## monoclinic Cs<sub>2</sub>Np<sub>2</sub>S<sub>6</sub>U (space group C2/m, No. 12)
r2SCAN+rVV10 results
mean Bader basin volume (Cs): 38.0 Å³
mean Bader basin volume (U): 20.1 Å³
mean Bader basin volume (Np): 21.1 Å³
mean Bader basin volume (S): 33.0 Å³

## monoclinic AlCu<sub>2</sub>SSe<sub>2</sub> (space group Cc, No. 9)
DFT (r2SCAN) results
mean Bader basin volume (Cu): 14.2 Å³
mean Bader basin volume (Al): 6.0 Å³
mean Bader basin volume (Se): 29.1 Å³
mean Bader basin volume (S): 27.9 Å³

## orthorhombic Cu<sub>2</sub>HO<sub>5</sub>V (space group P2<sub>1</sub>2<sub>1</sub>2<sub>1</sub>, No. 19)
r2SCAN+U results
mean Bader basin volume (Cu): 9.5 Å³
mean Bader basin volume (V): 7.5 Å³
mean Bader basin volume (O): 13.7 Å³
mean Bader basin volume (H): 1.9 Å³

## orthorhombic Ca<sub>6</sub>Cu<sub>2</sub>Mg (space group Immm, No. 71)
DFT (r2SCAN) results
mean Bader basin volume (Ca): 20.6 Å³
mean Bader basin volume (Mg): 62.5 Å³
mean Bader basin volume (Cu): 47.2 Å³

## rhombohedral MoSe<sub>10</sub>V<sub>4</sub> (space group R3m, No. 160)
r2SCAN+rVV10 results
mean Bader basin volume (V): 9.9 Å³
mean Bader basin volume (Mo): 13.9 Å³
mean Bader basin volume (Se): 25.5 Å³

## orthorhombic BrI<sub>2</sub>La (space group Cmcm, No. 63)
r2SCAN+rVV10 results
mean Bader basin volume (La): 22.1 Å³
mean Bader basin volume (I): 44.1 Å³
mean Bader basin volume (Br): 37.5 Å³

## orthorhombic Al<sub>3</sub>V<sub>13</sub> (space group Amm2, No. 38)
DFT (r2SCAN) results
mean Bader basin volume (V): 13.5 Å³
mean Bader basin volume (Al): 15.3 Å³

## monoclinic NpO<sub>6</sub>TlW (space group Cm, No. 8)
r2SCAN+U results
mean Bader basin volume (Tl): 36.4 Å³
mean Bader basin volume (Np): 15.5 Å³
mean Bader basin volume (W): 8.6 Å³
mean Bader basin volume (O): 15.8 Å³